According to r²SCAN0, Cu2AgAl3O6 (C2/m) (remark: doubtful: it includes the strain energy of another functional's geometry) has a mixing energy relative to CuAlO2 and AgAlO2 in the R-3m structure of 14.22 meV atom⁻¹.